Calculated properties

| Crystal | Symmetry | Case | Method | Remark | Result |
|---|---|---|---|---|---|
| HfNbC2 | R-3m | j: 0.0, double counting: fixed, bands: r2scan, kelvin: 600 | r2SCAN+DMFT at 600 K with J = 0 eV and a fixed double counting, paramagnetic | - | computed paramagnetic-phase band gap from dynamical mean-field theory 0.0 eV; DFT+DMFT mass enhancement factor 1.04; γ_DMFT per f.u. 2.9 mJ/(mol K²); largest dynamically screened local magnetic moment along a single axis in the paramagnetic phase (DMFT) 0.06 μB; largest DMFT instantaneous on-site magnetic moment (z component) 1.575 μB |
| SrMn2F6 | Pnma, #62 | - | r2SCAN+U | - | total magnetic moment per atom 0.0 μB per atom |
| HfCoGa | P-62m, #189 | - | r2SCAN | - | density 11.27 g/cc; energy relative to the most stable decomposition products -7 meV atom⁻¹; crystal binding energy relative to isolated atoms 5.16 eV/atom; N(EF) 0.58 per eV per atom |
| L10 FePd | P4/mmm | (110) surface | r2SCAN | - | surface energy γ 1.9 J m-2 |
| (131)-oriented Fe3Al2Si4 surface | Cmcm, #63 | spin-restricted | r2SCAN | - | surface energy γ 2.1 J m-2 |
| AgBi5S8 | F-43m, #216 | - | HSE06 | - | atomic volume 28 Å^3/atom |
| Na2SrSiS4 | I-42m, #121 | - | diffusion Monte Carlo on cohesion (with LDA's fixed nodes) | - | DMC cohesive energy 4.02 eV/atom |
| (10-12)-oriented CoAs2O6 surface | P-31m, #162 | - | r2SCAN | - | VBM depth below vacuum 6.3 eV |
| ordered Mg0.75Zn0.25O | Pm-3m, #221 | - | r2SCAN | - | density 4.48 g/cc; energy relative to the most stable decomposition products 23 meV atom⁻¹; crystal binding energy relative to isolated atoms 4.86 eV/atom |
| CaAuAs | P6_3/mmc, #194 | - | r2SCAN+rVV10 | - | atomic volume 22 Å^3/atom |
| CaPbTi2O6 | Amm2, #38 | - | r2SCAN | - | density 5.72 g/cc; energy relative to the most stable decomposition products 13 meV atom⁻¹; crystal binding energy relative to isolated atoms 6.11 eV/atom |
| α-iron orthosilicate | - | - | r2SCAN+U | - | saturation magnetic polarisation Js 0.00 T; energy advantage of parallel spin alignment over the best alternative arrangement -15 meV per magnetic atom |
| ordered Hg0.25Zn0.75Te | Pmn2_1, #31 | - | HSE06 | - | computed bandgap energy 1.6 eV |
| Gd3GaO6 | Cmc2_1, #36 | - | r2SCAN | the magnetic order is undecided | highest magnetic moment on any atom 6.86 μB; saturation magnetic polarisation Js 0.00 T; energy advantage of parallel spin alignment over the best alternative arrangement -3 meV per magnetic atom |
| LiNiSbO4 | P4_122, #91 | - | r2SCAN+rVV10 | - | density 5.42 g/cc; energy relative to the most stable decomposition products 4 meV atom⁻¹; crystal binding energy relative to isolated atoms 4.64 eV/atom |
| Fe6Ge5 | C2/m, #12 | - | PBEsol+DMFT at 600 K with a fixed double counting | - | magnetic-ion PDOS normalized to the total DOS at the poorer DMFT gap edge (0 when the gap is absent or determined by a wide band) 0.00 %; DMFT average long-lived local moment per Fe atom 1.12 μB |
| W2Cr | Cmcm, #63 | - | r2SCAN | - | formation energy per atom 0.1 eV/atom |
| Mg2Rh5GeB2 | P4/mbm, #127 | - | r2SCAN | - | total magnetic moment per atom 0.0 μB per atom |
| (331)-oriented Ta2WRu surface | Fm-3m, #225 | - | r2SCAN | - | electron work function 4.4 eV |
| (100)-oriented Cu2ZnSe2S surface | Cmc2_1, #36 | - | r2SCAN | - | surface energy γ 0.5 J m-2 |
| ordered CdSn0.5Si0.5As2 | I-4, #82 | - | r2SCAN+rVV10 | - | density 5.41 g/cc; energy relative to the most stable decomposition products 3 meV atom⁻¹; crystal binding energy relative to isolated atoms 3.07 eV/atom |
| ScVO3 | R-3, #148 | start: HSE06 | spin-polarised G0W0@HSE06 (with PBEsol+U's spin-orbit coupling added) | - | Eg (HSE06+G0W0+SOC) 3.17 eV; conduction band edge spin splitting (HSE06+G0W0 with SOC) 0.84 eV; energy of the lowest unoccupied d state above the CBM (G0W0 on HSE06, with SOC) 0.00 eV |
| 211 MAX phase Ta2AlC | - | - | linear response in r2SCAN | - | r2SCAN electron-phonon coupling strength 0.31 |
| MgV6O5F19 | P1, #1 | - | r2SCAN+U | not an altermagnet | current spin polarization along the optimal direction 0.00 %; largest altermagnetic band splitting 0.00 eV; average altermagnetic spin splitting 0.000 eV |